Calculated properties

| Formula | Space group | Functional | Electron band mass [mₑ] |
|---|---|---|---|
| AlCd2AgSe4 | I-42m, No. 121 | TASK | 0.18 |